DFT results

| formula | space group | theory | enthalpy of formation [eV atom⁻¹] | measured |
|---|---|---|---|---|
| Cu8SiSe6 | #31 | HSE | -0.31 | - |
| scandium copper antimonide Sc3Cu3Sb4 | #220 | r²SCAN | -0.62 | - |
| DyHfF7 | P21 | r²SCAN | -4.27 | - |
| Pd2SbTe | #187 | r²SCAN | -0.40 | - |
| Ti-Ga compound TiGa | #62 | r²SCAN | -0.48 | - |
| Ag2CdSiSe2S2 | C2 | r2SCAN+rVV10 | -0.48 | - |
| chalcopyrite AlLiTe2 | - | r²SCAN | -0.86 | - |
| copper zinc tantalum nitride CuZn8Ta15N32 | #5 | r²SCAN | -0.85 | - |
| cadmium bismuth arsenide CdBiAs | #12 | r2SCAN+rVV10 | 0.05 | - |
| cubic Laves phase Ni2La | - | r²SCAN | -0.25 | Ni2La (phase not stated): formation enthalpy = -59.9 kJ/mol |
| silver mercury gallium selenide AgHg2GaSe4 | #121 | r²SCAN | -0.40 | - |
| Cu2ZnSnSeS3 | Cm | r²SCAN | -0.55 | - |
| lithium yttrium nickel germanide LiYNi2Ge2 | #26 | r²SCAN | -0.60 | - |
| MnSc2S4 | Fd-3m | r²SCAN | -1.90 | - |
| PdCd8Ag16Si7O32 | #1 | r²SCAN | -1.32 | - |
| Lu6Ge4O17 | #13 | r²SCAN | -3.01 | - |
| Ba2HoSbO6 | Fm-3m | r2SCAN+rVV10 | -3.06 | - |
| Ca-Ta-Ir compound CaTa2Ir2 | #139 | r²SCAN | -0.60 | - |
| TcCoAs2O6 | #15 | r2SCAN+U | -1.40 | - |
| manganese vanadium oxide MnVO4 | #74 | r²SCAN | -2.34 | - |
| Mn3ClF5 | Cmmm | r2SCAN+U | -2.70 | - |
| Mn-Ga-Al compound MnGaAl | #129 | r²SCAN | -0.12 | - |
| Hg2MgSe2S | #36 | HSE06+D3 | -0.67 | - |
| gallium tin bromide Ga2SnBr6 | #146 | HSE06+D3 | -0.81 | - |
| lanthanum tin sulfide La12Sn5S28 | #1 | r2SCAN+rVV10 | -1.88 | - |
| lanthanum iodide LaI3 | #63 | r2SCAN+rVV10 | -1.77 | formation enthalpy = -167.4 kcal/mol (298 K) |
| sodium tin selenide Na2SnSe3 | #14 | r2SCAN+rVV10 | -0.92 | - |
| Mg-Pt-Ga compound Mg3Pt4Ga | #139 | r²SCAN | -0.88 | - |
| Pb7ZnZr8O24 | P1 | B3LYP | -2.71 | - |
| mercury gold indium telluride Hg2Au3In3Te8 | #81 | r2SCAN+rVV10 | -0.22 | - |
| vanadium nickel boride VNiB | #62 | GGA-PBEsol | -0.60 | - |
| La-In compound La5In2 | #15 | r²SCAN | -0.39 | - |